Computed values

## 3R-NbS2 [R3m], sheet, 1 layer
rev-vdW-DF2 results
ΔHf: -1.14 eV per atom

## ordered In₀.₂₅Ga₀.₇₅S [No. 6]
PBEsol results
ΔHf: -0.57 eV per atom

## MgCdZnO3 [Cm]
PBE results
remark: doubtful: it includes the strain energy of another functional's geometry
ΔHf: -1.67 eV per atom

## orthorhombic palladium monogermanide
SevenNet-l3i5 (machine-learned potential) results
ΔHf: -0.45 eV per atom

## ZrZn3 [P63/mmc]
PBEsol results
ΔHf: -0.30 eV per atom

## MoSeS (molybdenum sulfide selenide), atomically thin sheet
PBE results
remark: doubtful: it includes the strain energy of another functional's geometry
ΔHf: -0.77 eV per atom

## CN₄Si₂ [No. 41]
PET-MAD-S 1.6+D3(BJ) (machine-learned potential) results
ΔHf: -0.83 eV per atom

## S₇Sb₈Se₂Te₃ [No. 6]
PET-MAD-S 1.6+D3(BJ) (machine-learned potential) results
ΔHf: -0.28 eV per atom

## Ti3GeO8 [C2/m]
MACE-MPA-0 (machine-learned potential) results
ΔHf: -2.82 eV per atom

## Cs₂Se₃Si [No. 12]
PBE+D3(BJ) results
remark: doubtful: it includes the strain energy of another functional's geometry
ΔHf: -1.01 eV per atom

## Al₂BaSi₂ [No. 62]
MACE-MPA-0 (machine-learned potential) results
ΔHf: -0.30 eV per atom

## Au₂Br₅IRb₂ [No. 1]
MS2 results
remark: doubtful: it includes the strain energy of another functional's geometry
ΔHf: -0.92 eV per atom